DFT results

r²SCAN+rVV10 run on M-phase (P21/c) HfO2 (010) film with 12 layers of metal ions and vacuum on both sides, pristine surface (remark: the same calculation in HSE06 missed its lab check; the k-mesh can miss a band edge) finished: ionisation energy (from the bulk band edge, mean of both faces) = 8.25 eV
one-shot HSE06 on r²SCAN+rVV10 orbitals and geometries run on freestanding 4-cation-layer (001) slab cleaved from bulk C2/m β-Ga2O3, pristine surface, indexed using lattice parameters 12.2, 3.0 and 5.8 Å (remark: not checked against measurements; it may have no barrier to the lower form; only metastable; the k-mesh can miss a band edge) finished: ionisation energy (face with the higher vacuum level) = 9.25 eV, ionisation energy (face with the lower vacuum level) = 7.83 eV, electron affinity (face with the higher vacuum level) = 6.48 eV, electron affinity (face with the lower vacuum level) = 5.06 eV, calculated band gap (counting any surface states) = 2.8 eV
HSE06 on r²SCAN+rVV10 geometries run on a free-standing (101) film of 8 cation layers cut from polar orthorhombic (Pca21) ZrO2, polar axis c, at +1.5% biaxial strain, bare (remark: not checked against measurements; it may have no barrier to the lower form; only metastable; the k-mesh can miss a band edge) finished: ionisation energy (polarization's positive face) = 5.99 eV, ionisation energy (polarization's negative face) = 7.35 eV, electron affinity (polarization's positive face) = 1.47 eV, electron affinity (polarization's negative face) = 2.83 eV, calculated band gap (counting any surface states) = 4.5 eV
one-shot HSE06 on r²SCAN+rVV10 orbitals and geometries run on cubic MgO (210) slab model (rock salt, Fm-3m, 16 cation layers, no substrate), 2×1 lateral supercell (A = 39 Å²), top and bottom surfaces each carrying 2 H2O (remark: not checked against measurements; sensitive to the arrangement of H; the k-mesh can miss a band edge) finished: ionisation energy (mean of both faces) = 5.89 eV, electron affinity (mean of both faces) = 0.98 eV, calculated band gap (counting any surface states) = 4.9 eV
one-shot HSE06 on r²SCAN+rVV10 orbitals and geometries run on M-phase (P21/c) Hf0.5Zr0.5O2 (110) film with 8 layers of metal ions and vacuum on both sides, layer-by-layer Hf/Zr alternation, 2 O per surface exchanged for F (2 F per O) in a 38 Å² cell (remark: not checked against measurements; the k-mesh can miss a band edge) finished: ionisation energy (face with the higher vacuum level) = 10.55 eV, ionisation energy (face with the lower vacuum level) = 10.48 eV, electron affinity (face with the higher vacuum level) = 4.81 eV, electron affinity (face with the lower vacuum level) = 4.75 eV, calculated band gap (counting any surface states) = 5.7 eV
one-shot HSE06 on r²SCAN+rVV10 orbitals and geometries run on free-standing wurtzite (P6_3mc) GaN(10-10) slab with 5 cation layers, pristine surface (remark: this method missed its lab check; the k-mesh can miss a band edge) finished: ionisation energy (from the bulk band edge, mean of both faces) = 6.61 eV
r²SCAN+rVV10 run on M-phase (P21/c) HfO2 (-111) film with 6 layers of metal ions and vacuum on both sides, bare, doped with 1 La for Hf and 1 interstitial H per 44 Å² cell, dopants in the second cation layer (remark: not checked against measurements; the k-mesh can miss a band edge) finished: ionisation energy (face near the dopants) = 7.06 eV, ionisation energy (far face) = 6.40 eV, electron affinity (face near the dopants) = 3.29 eV, electron affinity (far face) = 2.63 eV, calculated band gap (counting any surface states) = 3.8 eV
one-shot HSE06 on r²SCAN+rVV10 orbitals and geometries run on free-standing slab model of the anatase (I41/amd) TiO2 (110) surface containing 12 cation layers, pristine surface (remark: this method missed its lab check; the k-mesh can miss a band edge) finished: ionisation energy (from the bulk band edge, mean of both faces) = 7.99 eV
HSE06 on r²SCAN+rVV10 geometries run on a free-standing (110) film of 9 cation layers cut from rock salt (Fm-3m) ZnO, bare (remark: not checked against measurements; the k-mesh can miss a band edge) finished: ionisation energy (mean of both faces) = 5.81 eV, electron affinity (mean of both faces) = 4.20 eV, calculated band gap (counting any surface states) = 1.6 eV
one-shot HSE06 on r²SCAN+rVV10 orbitals and geometries run on free-standing wurtzite (P6_3mc) AlN(10-10) slab with 6 cation layers, 2×1 lateral supercell (A = 31 Å²), top and bottom surfaces each carrying 3 HF (remark: not checked against measurements; some molecules are loosely bound and turn easily; sensitive to the arrangement of H; the k-mesh can miss a band edge) finished: ionisation energy (mean of both faces) = 9.12 eV, electron affinity (mean of both faces) = 3.26 eV, calculated band gap (counting any surface states) = 5.8 eV
r²SCAN+rVV10 run on a free-standing (001) film of 6 cation layers cut from rutile (P42/mnm) GeO2, bare (remark: the same calculation in HSE06 missed its lab check; the k-mesh can miss a band edge) finished: ionisation energy (from the bulk band edge, mean of both faces) = 7.32 eV